Sc in place of Al paired with a vacancy of N at the 180° domain wall on (10-10) in wurtzite AlN, the zigzag inversion boundary IDB*, charge +1, defect at (0.333, 0.667, 0) and (-0.333, 0.333, 0) of the non-polar parent's cell, one defect per 93 Å² of wall
functional: r2SCAN+rVV10
minimum Sc bond length at the lowest-energy domain-wall site: 2.00 Å
q_Bader(Sc) at the most stable domain-wall site: 1.80 e
shortest bond length of Sc in the energetically favoured domain: 2.01 Å
Bader charge on Sc in the energetically favored domain: 1.79 e